With DFT-r2SCAN, we obtain for Li4Ca2MgSi2N6 (C2/m, #12) a ρ of 2.83 g cm⁻³, an energy relative to the most stable decomposition products of -12 meV/atom and a cohesive energy (E_coh) of 4.49 eV atom⁻¹.

Calculations on Bi2NiO6 (P4_2/mnm, #136) with r2SCAN+U yield a ρ of 8.38 g cm⁻³ and an energy relative to the most stable decomposition products of 13 meV/atom.

Calculations on Bi2CoO6 (P321, #150) with DFT-r2SCAN yield a ρ of 8.55 g cm⁻³, an energy relative to the most stable decomposition products of 24 meV/atom, a cohesive energy (E_coh) of 4.01 eV atom⁻¹ and a DOS at the Fermi level of 0.40 per eV per atom.

Calculations on ZrTi5C6 (C2/m, #12) with DFT-r2SCAN yield a ρ of 5.23 g cm⁻³, an energy relative to the most stable decomposition products of 45 meV/atom, a cohesive energy (E_coh) of 7.17 eV atom⁻¹ and a DOS at the Fermi level of 0.13 per eV per atom.

Calculations on ScHfRh2 (Fm-3m, #225) with DFT-r2SCAN yield a ρ of 10.54 g cm⁻³, an energy relative to the most stable decomposition products of 22 meV/atom, a cohesive energy (E_coh) of 6.31 eV atom⁻¹ and a DOS at the Fermi level of 0.78 per eV per atom.

Calculations on V7Ir (Im-3m, #229) with DFT-r2SCAN yield a ρ of 8.62 g cm⁻³, an energy relative to the most stable decomposition products of 12 meV/atom, a cohesive energy (E_coh) of 5.28 eV atom⁻¹ and a DOS at the Fermi level of 1.26 per eV per atom.

Calculations on SrZn2Al4 (Cmmm, #65) with r2SCAN+rVV10 yield a ρ of 4.08 g cm⁻³, an energy relative to the most stable decomposition products of 45 meV/atom, a cohesive energy (E_coh) of 3.10 eV atom⁻¹ and a DOS at the Fermi level of 0.29 per eV per atom.

Calculations on Cd2ZnTe3 (Cc, #9) with r2SCAN+rVV10 yield a ρ of 5.76 g cm⁻³, an energy relative to the most stable decomposition products of 4 meV/atom and a cohesive energy (E_coh) of 2.48 eV atom⁻¹.

With DFT-r2SCAN, we obtain for CaNi5 (P6/mmm) a ρ of 6.90 g cm⁻³, an energy relative to the most stable decomposition products of 1 meV/atom, a cohesive energy (E_coh) of 4.30 eV atom⁻¹ and a DOS at the Fermi level of 0.87 per eV per atom. Experiment gives it a density of 6.5 g/cm³.

With r2SCAN+rVV10, we obtain for Y3GeTe2 (Immm, #71) a ρ of 5.88 g cm⁻³, an energy relative to the most stable decomposition products of 15 meV/atom, a cohesive energy (E_coh) of 5.19 eV atom⁻¹ and a DOS at the Fermi level of 0.32 per eV per atom.

With DFT-r2SCAN, we obtain for Zn2OTe (I-42d) a ρ of 6.16 g cm⁻³, an energy relative to the most stable decomposition products of 190 meV/atom and a cohesive energy (E_coh) of 2.93 eV atom⁻¹.

Calculations on CsCuMgS2 (I-4m2, #119) with DFT-r2SCAN yield a ρ of 3.99 g cm⁻³, an energy relative to the most stable decomposition products of 8 meV/atom and a cohesive energy (E_coh) of 3.65 eV atom⁻¹.

With rev-vdW-DF2, we obtain for BiScS3 (R3c) a ρ of 4.90 g cm⁻³ and an energy relative to the most stable decomposition products of 42 meV/atom.

Calculations on Y4Se7 (P-42m, #111) with r2SCAN+rVV10 yield a ρ of 5.76 g cm⁻³, an energy relative to the most stable decomposition products of 29 meV/atom, a cohesive energy (E_coh) of 5.28 eV atom⁻¹ and a DOS at the Fermi level of 0.11 per eV per atom.

Calculations on PTeSe3 (P2_1/m, #11) with r2SCAN+rVV10 yield a ρ of 5.01 g cm⁻³, an energy relative to the most stable decomposition products of 147 meV/atom, a cohesive energy (E_coh) of 2.75 eV atom⁻¹ and a DOS at the Fermi level of 0.35 per eV per atom.

With r2SCAN+U, we obtain for MgMo2O5 (Cmcm, #63) a ρ of 4.89 g cm⁻³ and an energy relative to the most stable decomposition products of 95 meV/atom.